DFT results

In experiments on Sb2O4 (phase not stated), the formation enthalpy is -895 kJ/mol, or -1.55 eV/atom (298 K).
Q: What does r2SCAN give for β-SbO2?
A: The E_form is -1.57 eV/atom.

Q: What does MACE-MPA-0 (machine-learned potential) give for TaNb2N3 in Immm?
A: The E_form is -0.95 eV/atom.

Task: estimate the HSEsol result for a nanosheet of GeSe.
Answer: valence band maximum below the vacuum level 4.53 eV

Q: What does PBEsol give for a sheet of SnBiSbS4 (remark: doubtful)?
A: The mean 2D Young's modulus is 91.09 N/m.

Q: What does PBE give for HfNiSi in F-43m?
A: The lowest optical phonon frequency at Γ (imaginary shown as negative) is 238.3 cm⁻¹.

Task: estimate the SCAN result for Fe2Pd in I4/mmm.
Answer: calculated band gap Eg 0.00 eV

Task: estimate the r2SCAN result for KLaZr2O6 in I-42m.
Answer: hole effective mass (harmonic mean over directions) 1.354 m0

Task: estimate the r2SCAN result for tetragonal chalcocite (Cu2S) (+1% [110] uniaxial strain, lateral dimensions fixed).
Answer: strain energy 0.657 meV/atom and stress along the uniaxial loading direction (positive for tension) 1.436 GPa